Relaxed structures from a DFT study of these cases:
- an O vacancy with added H near the interface of amorphous SiO2 on amorphous InGaZnO4
- an O vacancy near the interface of amorphous SiO2 on amorphous InGaZnO4

They can include metastable forms and reference structures, such as a clean host or a free molecule. Learned potentials proposed many of the starting structures, and made any amorphous part.

A periodic cell (Ga20HIn20O149Si35Zn20, charge +1), relaxed in r2SCAN:
245
Lattice="11 0 0 0 11 0 0 0 26.3236" pbc="T T T"
O 6.866 4.492 0.107
Si 9.255 10.012 0.079
O 7.562 9.892 0.15
O 9.671 0.519 0.27
O 6.655 1.831 0.37
O 4.572 3.722 0.411
O 1.492 7.469 0.491
Ga 6.234 0.094 0.717
Zn 8.738 2.071 0.657
O 2.183 2.508 0.757
Zn 0.358 5.851 0.782
O 2.088 10.434 0.798
In 5.283 5.752 0.861
O 9.44 6.094 1.023
O 6.467 7.467 1.13
O 9.919 9.048 1.225
In 8.45 7.626 1.881
Ga 0.91 8.695 1.931
Zn 2.907 3.888 2.059
In 1.903 0.982 2.223
O 8.999 3.214 2.164
O 1.005 4.708 2.258
O 6.039 10.742 2.479
O 4.258 5.352 2.646
Zn 4.631 9.333 2.747
O 2.72 8.434 2.816
Ga 10.634 3.572 2.899
O 5.964 2.828 3.132
O 10.992 7.435 3.082
O 0.739 10.219 3.134
O 0.382 1.957 3.275
O 3.511 10.907 3.323
O 3.088 2.513 3.468
Zn 7.825 2.493 3.509
Zn 3.646 6.961 3.747
O 8.117 8.545 3.689
Ga 5.545 4.502 3.77
O 6.998 5.624 3.912
Zn 7.388 10.295 3.894
In 5.018 1.194 4.016
Zn 0.753 5.873 4.012
O 8.541 0.826 4.242
Ga 2.247 9.82 4.157
O 5.118 8.172 4.281
O 10.317 4.481 4.528
In 10.63 0.59 4.673
In 9.947 8.157 4.752
O 2.424 6.103 4.939
Zn 6.814 7.387 4.918
Ga 2.554 2.198 5.217
O 6.124 10.865 5.277
O 1.744 0.545 5.393
O 4.76 4.563 5.434
In 8.363 4.935 5.41
O 7.278 3.128 5.545
O 2.673 8.994 5.705
O 10.589 9.802 5.739
O 8.596 6.954 5.845
O 4.262 1.884 5.923
Zn 5.006 9.293 5.989
O 0.199 6.971 6.067
O 10.112 1.837 6.327
O 1.858 3.558 6.295
Ga 3.167 4.976 6.302
In 7.936 1.244 6.381
Zn 10.856 3.635 6.38
Ga 1.894 7.519 6.517
Ga 5.63 3.498 6.729
O 6.223 7.939 6.949
O 9.443 4.772 7.293
In 2.007 10.478 7.261
O 3.037 6.397 7.444
O 8.201 10.485 7.434
Ga 10.016 6.617 7.494
O 6.14 1.827 7.611
O 6.611 4.911 7.615
Zn 10.065 9.794 7.617
O 4.243 10.143 7.592
Ga 4.508 0.964 7.679
O 4.007 3.901 7.892
Ga 7.529 8.832 7.888
O 2.738 1.27 8.186
O 1.553 8.607 8.152
O 9.224 8.107 8.277
Zn 10.352 1.64 8.377
Ga 2.381 3.037 8.442
Zn 5.676 6.609 8.366
O 8.489 2.235 8.457
O 0.316 10.977 8.466
Ga 7.966 4.049 8.603
O 0.542 3.246 8.746
O 0.384 6.143 8.749
Ga 6.812 1.499 9.417
In 2.292 6.975 9.397
O 4.357 7.648 9.482
O 6.862 9.134 9.594
O 5.028 0.738 9.693
Ga 10.785 4.685 9.664
Zn 4.824 4.111 9.836
In 4.775 9.626 9.765
O 6.617 3.336 9.912
O 8.952 4.926 9.925
Zn 0.924 9.682 9.995
O 3.113 3.055 10.234
O 6.317 6.157 10.397
O 3.505 5.571 10.57
O 2.847 10.149 10.744
O 7.674 0.743 10.854
In 8.379 9.689 10.888
O 10.329 10.382 10.889
In 3.148 1.155 10.986
O 1.392 8.037 11.07
Ga 7.954 5.9 11.207
O 0.547 5.019 11.319
Ga 4.803 6.761 11.291
O 9.785 2.558 11.422
Zn 2.366 4.296 11.524
O 8.998 7.35 11.664
In 7.753 2.711 11.798
Ga 10.594 0.944 11.862
O 1.29 1.649 11.982
O 4.8 8.547 11.997
O 5.723 2.566 12.34
In 0.153 6.971 12.353
Zn 10.574 3.898 12.606
O 7.638 4.695 12.572
In 2.723 8.976 12.709
O 7.613 9.536 12.816
O 4.608 5.771 13.05
O 3.62 1.159 13.063
O 2.22 6.915 13.365
O 9.955 0.115 13.46
Si 5.131 1.585 13.524
O 2.49 4.215 13.455
Zn 8.548 7.963 13.547
Ga 5.801 9.242 13.482
O 5.958 0.185 13.636
O 10.265 5.566 13.647
Zn 7.936 0.266 13.725
O 10.434 8.452 13.748
O 1.403 10.208 13.752
In 5.993 4.27 13.888
Si 3.155 5.676 13.863
In 1.918 2.088 13.999
O 8.231 2.169 14.004
O 10.873 2.761 14.139
Si 10.879 9.95 14.188
O 6.687 7.808 14.384
O 4.133 9.233 14.46
O 5.126 2.578 14.774
Si 9.477 2.629 14.964
Si 9.788 5.524 15.189
O 8.693 6.718 15.429
O 9.101 4.107 15.529
O 6.386 5.361 15.526
O 3.471 5.708 15.452
Si 7.038 6.791 15.613
O 10.472 10.143 15.773
O 2.023 2.02 15.996
Si 4.113 9.707 16.023
O 0.076 5.74 16.134
O 9.732 1.661 16.228
O 5.449 10.591 16.247
O 2.794 10.535 16.405
O 7.967 10.803 16.463
Si 9.557 0.124 16.676
O 4.469 3.775 17.001
Si 3.671 5.153 16.959
O 6.687 7.468 17.039
Si 2.5 0.979 17.097
O 4.237 8.481 17.054
Si 6.567 0.207 17.213
O 6.37 1.809 17.355
O 2.177 4.933 17.582
Si 0.685 5.544 17.595
Si 5.285 7.548 17.849
O 3.84 1.419 17.907
Si 4.999 2.537 17.854
O 4.498 6.147 17.939
O 9.906 10.994 18.245
O 1.397 0.784 18.271
O 0.727 7.013 18.283
O 10.729 4.582 18.506
O 6.509 10.578 18.708
Si 0.062 0.698 19.135
O 5.723 8.136 19.307
O 5.3 3.073 19.363
O 10.569 2.17 19.612
O 2.701 8.28 19.573
Si 1.367 7.38 19.701
Si 10.728 3.738 19.884
Si 5.918 9.653 19.882
O 4.428 10.077 20.396
O 1.817 6.026 20.476
O 0.276 10.867 20.493
O 3.009 3.616 20.619
Si 4.636 3.759 20.637
O 0.31 8.214 20.601
O 4.965 5.35 20.713
O 9.44 4.203 20.826
Si 1.694 4.49 20.942
Si 3.405 8.935 20.886
O 6.822 9.767 21.213
Si 0.653 9.596 21.392
O 4.109 7.741 21.743
O 2.232 9.608 21.772
O 5.195 3.041 21.967
Si 4.869 6.345 21.979
Si 8.916 3.984 22.32
O 6.396 6.654 22.41
O 7.771 2.901 22.521
O 1.567 4.614 22.619
H 0.234 3.966 22.838
O 8.781 7.946 22.84
O 10.834 9.624 22.764
Si 6.807 10.315 22.754
O 6.16 0.802 22.886
Si 6.262 2.398 22.971
O 10.354 3.501 23.135
O 8.563 5.347 23.129
O 4.078 5.482 23.135
O 8.381 10.536 23.121
Si 7.742 6.793 23.251
Si 9.412 9.34 23.432
O 6.112 9.266 23.747
Si 2.674 5.029 23.803
O 5.921 2.945 24.456
O 2.161 6.351 24.601
O 2.792 3.67 24.689
O 7.446 6.839 24.849
Si 10.543 3.342 24.855
O 0.672 2.22 24.966
O 2.752 9.066 25.04
O 9.645 9.245 25.019
O 2.989 0.912 25.121
O 9.024 3.096 25.306
O 10.885 4.816 25.401
Si 2.234 2.333 25.474
Si 2.637 7.537 25.626
In 6.057 8.43 25.597
In 8.634 5.242 25.709
Si 3.113 10.441 25.873
O 4.198 7.174 26.029
Si 5.938 3.182 26.063
O 4.728 10.235 26.301

A periodic cell (Ga20HIn20O149Si35Zn20, net moment 1 μB), relaxed in r2SCAN:
245
Lattice="11 0 0 0 11 0 0 0 26.3236" pbc="T T T"
O 6.864 4.505 0.028
O 7.585 9.921 0.124
Si 9.277 10 0.082
O 9.734 0.494 0.277
O 6.704 1.844 0.367
O 4.605 3.701 0.512
O 1.497 7.453 0.482
Zn 8.834 2.083 0.597
Zn 0.411 5.756 0.614
Ga 6.261 0.112 0.717
O 2.139 2.48 0.732
O 2.121 10.429 0.794
In 5.348 5.767 0.912
O 9.509 6.042 0.946
O 6.575 7.449 1.134
O 9.94 9.021 1.212
In 8.562 7.531 1.934
Ga 0.877 8.664 1.929
Zn 2.958 3.862 2
O 9.032 3.202 2.139
In 1.9 0.969 2.212
O 1.036 4.71 2.195
O 6.042 10.749 2.474
O 4.27 5.361 2.665
Zn 4.625 9.332 2.734
O 2.671 8.414 2.825
Ga 10.667 3.58 2.86
O 5.987 2.833 3.143
O 10.918 7.426 3.085
O 0.722 10.214 3.128
O 0.414 1.975 3.293
O 3.509 10.889 3.327
O 3.116 2.505 3.441
Zn 7.846 2.478 3.461
Zn 3.642 6.956 3.738
O 8.128 8.53 3.701
Ga 5.557 4.505 3.778
O 7.017 5.631 3.896
Zn 0.775 5.878 3.935
Zn 7.392 10.282 3.875
In 5.021 1.194 4.002
Ga 2.233 9.806 4.148
O 8.544 0.822 4.227
O 5.108 8.178 4.268
O 10.346 4.494 4.499
In 10.629 0.595 4.664
In 9.942 8.166 4.796
O 2.403 6.117 4.942
Zn 6.812 7.389 4.902
Ga 2.55 2.206 5.184
O 6.139 10.873 5.276
O 1.741 0.556 5.388
O 4.764 4.583 5.443
In 8.394 4.934 5.38
O 7.275 3.148 5.569
O 2.663 9.002 5.711
O 10.604 9.819 5.765
O 4.254 1.89 5.913
O 8.589 6.949 5.886
Zn 5.001 9.303 5.968
O 0.19 6.988 6.105
O 10.097 1.849 6.318
O 1.86 3.554 6.292
Zn 10.859 3.643 6.34
Ga 3.159 4.979 6.293
In 7.912 1.236 6.355
Ga 1.892 7.522 6.517
Ga 5.64 3.513 6.729
O 6.202 7.94 6.934
In 1.99 10.491 7.247
O 9.444 4.764 7.302
O 3.03 6.395 7.449
Ga 9.995 6.623 7.511
O 8.184 10.497 7.454
O 6.135 1.832 7.618
Zn 10.047 9.813 7.631
O 4.244 10.154 7.582
Ga 4.502 0.976 7.652
O 6.591 4.918 7.657
O 4.003 3.903 7.896
Ga 7.515 8.829 7.864
O 2.744 1.266 8.21
O 1.573 8.622 8.178
Zn 10.351 1.657 8.348
Zn 5.655 6.611 8.35
O 9.208 8.123 8.309
Ga 2.382 3.038 8.44
O 8.484 2.228 8.476
O 0.313 10.992 8.471
Ga 7.973 4.046 8.59
O 0.548 3.246 8.765
O 0.361 6.162 8.785
Ga 6.821 1.487 9.418
In 2.286 6.97 9.401
O 4.355 7.644 9.496
O 6.839 9.126 9.574
O 5.039 0.736 9.709
Ga 10.782 4.68 9.671
In 4.759 9.632 9.72
Zn 4.826 4.122 9.813
O 6.616 3.327 9.925
O 8.946 4.901 9.947
Zn 0.938 9.672 9.973
O 3.12 3.06 10.243
O 6.314 6.157 10.423
O 3.501 5.577 10.591
In 8.388 9.662 10.821
O 2.853 10.146 10.756
O 7.686 0.742 10.885
O 10.338 10.354 10.888
In 3.172 1.153 10.973
O 1.396 8.035 11.091
Ga 7.954 5.902 11.208
O 0.542 5.01 11.337
Ga 4.799 6.767 11.296
O 9.796 2.555 11.438
Zn 2.366 4.294 11.526
O 9.013 7.338 11.666
Ga 10.601 0.93 11.828
In 7.758 2.752 11.762
O 1.298 1.626 11.98
O 4.779 8.529 12.044
O 5.745 2.577 12.38
In 0.148 6.96 12.352
Zn 10.577 3.891 12.623
O 7.65 4.71 12.595
In 2.712 8.974 12.702
O 7.585 9.52 12.748
O 3.634 1.172 13.073
O 4.604 5.766 13.081
O 9.965 0.113 13.445
O 2.209 6.913 13.393
Zn 7.939 0.289 13.526
O 2.484 4.211 13.468
Zn 8.542 7.988 13.522
Ga 5.794 9.249 13.49
Si 5.142 1.589 13.551
O 5.964 0.183 13.658
O 10.269 5.56 13.674
O 10.424 8.448 13.756
O 1.41 10.197 13.794
In 6 4.272 13.893
Si 3.146 5.673 13.873
In 1.916 2.083 13.979
O 8.231 2.157 13.986
O 10.877 2.754 14.166
Si 10.872 9.947 14.184
O 6.729 7.859 14.431
O 4.13 9.265 14.504
O 5.14 2.573 14.812
Si 9.463 2.609 14.957
Si 9.782 5.5 15.209
O 9.079 4.084 15.531
O 6.369 5.393 15.525
O 3.442 5.712 15.475
O 8.706 6.699 15.488
Si 7.055 6.805 15.636
O 10.455 10.136 15.771
O 2.077 2.055 15.984
Si 4.112 9.741 16.058
O 9.698 1.646 16.234
O 0.079 5.669 16.161
O 5.429 10.652 16.292
O 2.802 10.57 16.503
O 7.967 10.76 16.577
Si 9.553 0.11 16.687
O 4.532 3.825 17.027
Si 3.674 5.171 16.972
Si 2.515 1.044 17.117
O 6.686 7.465 17.072
O 4.249 8.518 17.093
Si 6.567 0.207 17.266
O 6.403 1.822 17.405
O 2.193 4.889 17.62
Si 0.695 5.507 17.619
Si 5.047 2.576 17.859
Si 5.284 7.563 17.873
O 3.826 1.525 17.98
O 4.472 6.174 17.966
O 9.978 10.985 18.242
O 1.422 0.968 18.324
O 0.748 6.997 18.267
O 10.75 4.565 18.561
O 6.44 10.599 18.763
Si 0.074 0.735 19.153
O 5.718 8.127 19.342
O 5.318 3.104 19.397
O 2.71 8.221 19.629
O 10.519 2.168 19.669
H 2.683 2.85 19.738
Si 1.34 7.372 19.703
Si 10.596 3.743 19.945
Si 5.895 9.64 19.931
O 2.902 3.522 20.412
O 1.716 5.992 20.479
O 4.403 10.035 20.465
O 0.358 10.884 20.48
O 0.284 8.236 20.571
Si 4.631 3.726 20.676
O 9.261 4.202 20.762
O 4.756 5.31 20.83
Si 3.39 8.883 20.955
Si 1.533 4.513 21.058
O 6.821 9.765 21.237
Si 0.641 9.599 21.396
O 4.078 7.699 21.829
O 2.207 9.559 21.816
O 4.957 2.939 22.018
Si 4.896 6.343 22.089
Si 8.856 3.932 22.316
O 6.461 6.661 22.271
O 7.544 3.002 22.429
O 1.923 4.586 22.606
O 10.79 9.665 22.735
O 8.789 7.955 22.813
Si 6.778 10.305 22.785
O 6.109 0.786 22.881
Si 6.145 2.383 22.997
O 10.198 3.342 22.998
O 8.558 5.338 23.103
Si 7.761 6.782 23.21
O 8.346 10.539 23.161
O 4.306 5.514 23.363
Si 9.391 9.345 23.439
O 6.079 9.241 23.75
Si 2.836 5.022 23.892
O 5.819 2.899 24.484
Si 10.55 3.361 24.608
O 2.249 6.35 24.62
O 0.709 2.263 24.833
O 2.889 3.67 24.773
O 7.424 6.836 24.792
O 2.787 9.062 25.043
O 9.656 9.229 25.014
O 2.989 0.903 25.097
O 10.901 4.846 25.184
O 9.086 3.109 25.29
Si 2.218 2.322 25.448
In 8.665 5.22 25.634
In 6.105 8.424 25.628
Si 2.68 7.545 25.662
Si 3.14 10.447 25.869
Si 5.938 3.176 26.091
O 4.231 7.204 26.109
O 4.757 10.26 26.288

A periodic cell (Ga20HIn20O149Si35Zn20, charge +3), relaxed in r2SCAN:
245
Lattice="11 0 0 0 11 0 0 0 26.3236" pbc="T T T"
Si 9.027 10.008 0.033
O 6.668 4.495 0.125
O 9.434 0.526 0.179
O 6.487 1.841 0.322
O 4.369 3.695 0.478
O 1.561 7.389 0.571
Ga 6.102 0.093 0.675
Zn 8.635 2.087 0.703
O 1.918 2.293 0.781
In 5.13 5.766 0.895
O 2.02 10.237 0.857
O 9.374 6.092 1.03
O 6.286 7.51 1.134
O 9.55 9.069 1.229
Zn 0.24 6.131 1.389
In 8.236 7.621 1.861
Zn 2.897 3.776 2.01
Ga 1.318 8.693 1.988
O 9.011 3.212 2.184
In 1.914 0.882 2.306
O 1.037 4.62 2.319
O 6.114 10.713 2.448
O 4.281 5.309 2.712
Zn 4.791 9.269 2.791
Ga 10.669 3.475 2.932
O 2.957 8.389 2.879
O 0.224 7.372 3.014
O 6.018 2.793 3.128
O 0.86 10.109 3.209
O 0.377 1.857 3.326
O 3.596 10.873 3.313
O 3.096 2.458 3.462
Zn 7.873 2.448 3.553
O 8.165 8.487 3.73
Ga 5.615 4.469 3.773
O 7.069 5.6 3.915
Zn 3.801 6.909 3.863
Zn 7.472 10.265 3.888
In 5.086 1.163 4.027
Zn 0.839 5.752 4.194
O 8.605 0.79 4.271
O 5.249 8.137 4.345
Ga 2.383 9.836 4.264
O 10.375 4.405 4.558
In 10.055 8.1 4.647
In 10.675 0.528 4.754
O 2.538 6.064 4.999
Zn 6.921 7.349 4.998
Ga 2.615 2.168 5.234
O 6.202 10.838 5.276
O 1.828 0.49 5.427
O 4.839 4.516 5.444
In 8.428 4.889 5.417
O 7.346 3.085 5.551
O 10.659 9.707 5.721
O 8.735 6.905 5.829
O 2.821 8.947 5.755
O 4.317 1.841 5.927
O 0.302 6.923 6.007
Zn 5.103 9.276 6.034
O 1.92 3.524 6.319
In 7.982 1.198 6.407
O 10.162 1.781 6.382
Ga 3.269 4.93 6.357
Zn 10.911 3.571 6.455
Ga 1.992 7.472 6.528
Ga 5.72 3.478 6.742
O 6.321 7.914 6.976
O 9.5 4.737 7.305
In 2.11 10.44 7.316
Ga 10.081 6.594 7.439
O 3.146 6.372 7.481
O 8.311 10.454 7.452
O 6.206 1.812 7.629
O 6.68 4.902 7.61
Zn 10.169 9.715 7.601
O 4.332 10.144 7.63
Ga 4.569 0.97 7.704
O 4.074 3.856 7.898
Ga 7.618 8.816 7.912
O 1.591 8.565 8.124
O 2.799 1.252 8.226
O 9.299 8.059 8.282
Zn 10.386 1.584 8.426
Ga 2.418 3.021 8.445
Zn 5.718 6.612 8.377
O 8.537 2.22 8.506
O 0.382 10.935 8.472
Ga 8.03 4.048 8.61
O 0.576 3.22 8.75
O 0.461 6.11 8.692
In 2.339 6.974 9.401
Ga 6.868 1.511 9.458
O 4.399 7.676 9.494
Ga 10.834 4.69 9.646
O 6.928 9.162 9.598
O 5.09 0.757 9.73
Zn 4.863 4.119 9.836
In 4.842 9.644 9.795
O 6.66 3.358 9.918
O 9.003 4.935 9.938
Zn 0.965 9.71 10.014
O 3.146 3.078 10.235
O 6.373 6.196 10.384
O 3.57 5.585 10.572
O 2.883 10.177 10.749
O 7.723 0.786 10.932
In 8.446 9.721 10.865
O 10.38 10.431 10.905
In 3.189 1.179 10.979
O 1.43 8.064 11.051
Ga 8.01 5.954 11.188
O 0.599 5.064 11.298
Ga 4.856 6.796 11.277
O 9.829 2.604 11.428
Zn 2.411 4.33 11.514
O 9.059 7.404 11.641
In 7.798 2.812 11.78
Ga 10.636 0.995 11.866
O 1.329 1.701 11.981
O 4.842 8.59 11.982
In 0.186 7.017 12.332
O 5.77 2.642 12.364
Zn 10.642 3.937 12.584
O 7.676 4.777 12.581
In 2.759 9.02 12.687
O 7.647 9.579 12.781
O 3.657 1.217 13.061
O 4.641 5.832 13.053
O 2.243 6.975 13.362
Ga 5.844 9.298 13.447
O 9.999 0.172 13.475
Zn 7.966 0.354 13.541
Si 5.165 1.642 13.528
O 2.52 4.278 13.454
Zn 8.585 8.022 13.511
O 5.994 0.241 13.618
O 10.303 5.603 13.623
Si 3.185 5.741 13.85
O 10.466 8.497 13.762
O 1.446 10.243 13.757
In 6.013 4.321 13.874
In 1.967 2.169 13.972
O 8.264 2.222 13.994
O 10.912 2.821 14.148
Si 10.921 9.996 14.181
O 6.718 7.829 14.314
O 4.171 9.306 14.432
O 5.131 2.627 14.788
Si 9.505 2.683 14.942
Si 9.796 5.564 15.144
O 3.486 5.787 15.448
O 8.725 6.762 15.411
O 9.123 4.154 15.533
O 6.411 5.407 15.524
Si 7.066 6.839 15.557
O 10.533 10.212 15.789
O 2.045 2.133 15.986
Si 4.142 9.79 15.98
O 0.094 5.747 16.11
O 5.475 10.676 16.225
O 9.754 1.746 16.25
O 2.819 10.625 16.381
O 8.009 10.848 16.503
Si 9.582 0.195 16.631
Si 3.728 5.261 16.949
Si 2.592 1.088 17.032
O 4.499 3.874 17.024
O 6.72 7.565 16.959
O 4.238 8.566 17.018
Si 6.593 0.311 17.173
O 6.446 1.927 17.281
Si 0.726 5.577 17.538
O 2.227 5.073 17.608
O 3.923 1.49 17.848
Si 5.072 2.619 17.813
Si 5.333 7.656 17.776
O 4.555 6.252 17.926
O 9.964 0.114 18.243
O 1.494 0.953 18.281
O 10.8 4.411 18.414
O 0.489 6.923 18.385
O 6.5 10.766 18.695
Si 0.219 0.581 19.078
O 5.792 8.286 19.2
O 5.354 3.064 19.357
O 2.564 8.12 19.57
Si 10.231 3.784 19.686
Si 1.16 7.351 19.775
Si 5.81 9.81 19.782
O 10.669 2.216 19.944
O 4.226 10.17 20.056
O 3.065 4.052 20.492
O 0.147 8.341 20.549
O 0.349 10.953 20.526
Si 4.698 3.862 20.568
O 5.347 5.372 20.609
O 1.368 6.002 20.658
Si 3.366 8.974 20.708
O 9.204 4.253 20.754
H 10.546 1.928 20.879
O 6.584 9.96 21.179
O 4.415 7.985 21.43
Si 0.618 9.611 21.434
Si 2.401 5.104 21.531
Si 4.947 6.497 21.718
O 2.21 9.53 21.718
O 4.884 3.054 21.959
Si 8.703 3.93 22.347
O 7.387 3.059 22.363
O 3.588 5.84 22.363
O 6.276 6.628 22.613
O 1.46 4.474 22.673
O 10.737 9.704 22.748
Si 6.653 10.383 22.749
O 8.694 7.966 22.803
O 9.939 3.06 22.932
O 6.003 0.864 22.973
Si 5.975 2.464 22.976
O 8.259 10.564 23.035
O 8.547 5.35 23.097
Si 7.715 6.788 23.296
Si 9.292 9.381 23.401
O 5.997 9.276 23.694
Si 1.596 4.728 24.273
O 5.684 3.043 24.457
Si 10.348 3.078 24.531
O 2.033 6.229 24.636
O 2.469 3.485 24.841
O 0.065 4.536 24.843
O 0.407 1.925 24.868
O 7.48 6.85 24.9
O 2.638 8.94 25.01
O 9.526 9.277 24.977
O 2.757 0.728 25.127
O 8.977 3.217 25.373
Si 1.923 2.085 25.509
In 5.933 8.42 25.536
Si 2.577 7.415 25.608
In 8.482 5.202 25.812
O 4.159 7.074 25.891
Si 2.991 10.29 25.878
Si 5.727 3.184 26.083
O 7.341 9.924 26.27
O 4.599 10.173 26.293

A periodic cell (Ga20HIn20O149Si35Zn20, charge +3), relaxed in r2SCAN:
245
Lattice="11 0 0 0 11 0 0 0 26.3236" pbc="T T T"
O 7.416 9.931 0.009
Si 9.105 10.055 0
O 9.483 0.588 0.066
O 6.718 4.49 0.143
O 6.545 1.849 0.344
O 4.417 3.71 0.472
O 1.585 7.432 0.574
Ga 6.157 0.103 0.708
Zn 8.678 2.11 0.693
O 1.973 2.348 0.772
In 5.208 5.776 0.932
O 2.064 10.294 0.859
O 9.441 6.159 0.986
O 6.436 7.469 1.078
O 9.695 9.164 1.211
Zn 0.291 6.148 1.408
In 8.361 7.717 1.831
Zn 2.928 3.817 2.049
Ga 1.289 8.741 1.99
O 9.014 3.235 2.174
In 1.934 0.927 2.313
O 1.051 4.634 2.333
O 6.123 10.723 2.476
O 4.29 5.326 2.715
Zn 4.77 9.315 2.828
Ga 10.667 3.498 2.943
O 2.938 8.422 2.88
O 0.209 7.401 3.017
O 6.011 2.803 3.129
O 0.862 10.154 3.203
O 0.362 1.868 3.302
O 3.597 10.904 3.338
O 3.091 2.483 3.479
Zn 7.873 2.467 3.552
O 8.188 8.51 3.714
Ga 5.609 4.471 3.8
O 7.059 5.594 3.94
Zn 3.781 6.936 3.863
Zn 7.473 10.274 3.922
In 5.1 1.178 4.055
Zn 0.82 5.765 4.225
O 8.603 0.808 4.27
O 5.249 8.145 4.339
Ga 2.368 9.866 4.276
O 10.36 4.418 4.563
In 10.052 8.108 4.679
In 10.673 0.546 4.752
O 2.533 6.073 4.996
Zn 6.92 7.353 4.983
Ga 2.62 2.181 5.256
O 6.194 10.835 5.293
O 1.824 0.506 5.43
O 4.824 4.514 5.459
In 8.406 4.891 5.451
O 7.331 3.078 5.551
O 10.687 9.72 5.724
O 8.722 6.915 5.829
O 2.814 8.955 5.752
O 4.321 1.852 5.944
O 0.298 6.92 6.019
Zn 5.1 9.269 6.051
O 1.912 3.541 6.318
In 7.987 1.21 6.425
O 10.164 1.788 6.385
Ga 3.257 4.94 6.367
Zn 10.91 3.577 6.476
Ga 1.987 7.485 6.536
Ga 5.699 3.469 6.759
O 6.316 7.907 6.982
O 9.498 4.74 7.312
In 2.099 10.441 7.324
O 8.307 10.435 7.416
O 3.14 6.382 7.482
Ga 10.082 6.589 7.46
O 6.199 1.803 7.642
O 6.682 4.889 7.609
Zn 10.164 9.719 7.607
O 4.317 10.136 7.638
Ga 4.563 0.958 7.729
O 4.064 3.866 7.915
Ga 7.614 8.81 7.923
O 1.579 8.563 8.125
O 2.788 1.258 8.211
O 9.3 8.059 8.281
Zn 10.384 1.582 8.441
Zn 5.712 6.605 8.387
O 8.534 2.211 8.501
Ga 2.42 3.022 8.47
O 0.377 10.935 8.477
Ga 8.014 4.032 8.633
O 0.459 6.098 8.703
O 0.573 3.219 8.753
In 2.331 6.968 9.409
Ga 6.852 1.501 9.468
O 4.391 7.661 9.502
O 6.924 9.154 9.607
O 5.069 0.744 9.733
Ga 10.822 4.679 9.657
In 4.835 9.629 9.812
O 6.656 3.341 9.934
Zn 4.862 4.114 9.866
O 8.993 4.934 9.938
Zn 0.946 9.696 10.026
O 3.148 3.059 10.252
O 6.342 6.155 10.391
O 3.544 5.572 10.581
O 2.869 10.156 10.747
O 7.701 0.76 10.921
In 8.419 9.706 10.918
O 10.355 10.42 10.89
In 3.168 1.159 11
O 1.408 8.044 11.051
Ga 7.981 5.913 11.204
O 0.582 5.035 11.309
Ga 4.835 6.775 11.293
O 9.805 2.584 11.428
Zn 2.396 4.306 11.529
O 9.016 7.373 11.65
In 7.779 2.748 11.83
Ga 10.616 0.976 11.868
O 1.31 1.688 11.986
O 4.83 8.57 11.989
In 0.162 6.983 12.329
O 5.743 2.6 12.371
Zn 10.624 3.903 12.598
O 7.644 4.732 12.589
In 2.739 8.99 12.692
O 7.633 9.556 12.838
O 3.634 1.173 13.075
O 4.614 5.804 13.063
O 2.219 6.943 13.357
O 9.967 0.14 13.454
Si 5.14 1.607 13.543
O 2.499 4.245 13.465
Zn 8.556 7.969 13.532
Ga 5.819 9.266 13.473
O 5.975 0.212 13.646
O 10.267 5.568 13.621
Zn 7.949 0.302 13.705
O 10.445 8.461 13.722
O 1.415 10.222 13.726
In 5.981 4.291 13.883
Si 3.155 5.711 13.86
In 1.946 2.125 13.997
O 8.252 2.201 14.041
O 10.896 2.78 14.153
Si 10.892 9.959 14.151
O 6.67 7.78 14.328
O 4.138 9.269 14.436
O 5.103 2.6 14.795
Si 9.509 2.649 14.984
Si 9.79 5.548 15.155
O 8.69 6.729 15.401
O 6.395 5.353 15.541
O 3.45 5.762 15.458
O 9.162 4.126 15.587
Si 7.031 6.794 15.571
O 10.484 10.142 15.74
O 2.012 2.083 16.003
Si 4.096 9.752 15.989
O 0.091 5.818 16.089
O 5.428 10.637 16.233
O 9.761 1.68 16.267
O 2.776 10.581 16.381
O 7.963 10.848 16.392
Si 9.557 0.115 16.622
O 4.42 3.83 17.026
Si 3.663 5.226 16.961
O 6.687 7.513 16.978
O 4.21 8.522 17.019
Si 6.572 0.272 17.146
Si 2.502 1.024 17.073
O 6.377 1.88 17.286
Si 0.675 5.627 17.543
O 2.162 5.059 17.621
Si 4.996 2.57 17.807
Si 5.293 7.611 17.788
O 3.844 1.45 17.885
O 4.508 6.21 17.935
O 9.908 10.912 18.197
O 1.39 0.839 18.262
O 10.667 4.591 18.406
O 0.537 7.012 18.352
O 6.557 10.687 18.659
Si 0.041 0.649 19.059
O 5.75 8.241 19.22
O 5.328 3.063 19.338
O 10.399 2.135 19.474
Si 10.072 3.638 19.459
O 2.583 8.207 19.549
Si 1.183 7.435 19.745
Si 5.846 9.777 19.772
O 4.288 10.206 20.069
O 0.251 -0.001 20.504
Si 4.741 3.877 20.562
O 3.083 3.992 20.568
O 5.281 5.43 20.561
O 1.449 6.074 20.636
O 0.171 8.368 20.571
O 9.214 4.171 20.673
Si 3.359 9.057 20.704
O 6.624 9.907 21.174
Si 0.601 9.705 21.392
Si 2.465 5.169 21.459
O 4.335 8.01 21.47
Si 4.935 6.543 21.701
O 2.204 9.652 21.679
O 5.081 3.151 21.961
Si 8.803 3.943 22.264
O 3.602 5.822 22.396
O 7.595 2.947 22.492
H 0.583 4.091 22.541
O 6.287 6.67 22.55
O 1.453 4.574 22.704
Si 6.684 10.38 22.731
O 8.714 7.997 22.762
O 10.772 9.725 22.755
O 6.017 0.86 22.924
O 10.179 3.321 22.932
Si 6.101 2.457 22.988
O 8.563 5.383 22.954
O 8.278 10.583 23.041
Si 7.742 6.801 23.212
Si 9.323 9.402 23.375
O 6.026 9.295 23.707
Si 1.716 4.796 24.407
O 5.758 3.018 24.469
Si 10.434 3.162 24.572
O 2.16 6.291 24.65
O 2.581 3.507 24.797
O 7.502 6.834 24.821
O 0.492 1.997 24.852
O 0.195 4.597 24.942
O 2.708 8.985 25.03
O 9.535 9.265 24.959
O 2.839 0.768 25.129
O 9.044 3.29 25.353
Si 2.006 2.114 25.51
In 6.019 8.433 25.538
Si 2.654 7.485 25.662
In 8.482 5.263 25.819
Si 3.059 10.335 25.898
O 4.218 7.125 25.972
Si 5.777 3.184 26.092
O 4.661 10.2 26.313
